Task: estimate the rVV10 result for orthorhombic GeS2Se2Sn in #16.
Answer: average volume per atom 29.3 Å3/atom

Q: What does DFT-PBEsol give for trigonal Ni2Se3Sn in #164?
A: The average volume per atom is 18.3 Å3/atom.

Q: What does DFT-PBEsol give for tetragonal As2Ga2In3Sb3 in #119?
A: The average volume per atom is 29.6 Å3/atom.

Q: What does DFT-r2SCAN give for trigonal C3Nb4V2 in #157?
A: The average volume per atom is 13.1 Å3/atom.